Simulation summary

scheelite-type europium(II) tungstate was studied in RPBE, where its volume equals 15.5 Å3/atom.
Within HSE06+D3, cadmium silicon phosphide (CdSiP2) [I-42d] is found to have a volume of 20.5 Å3/atom.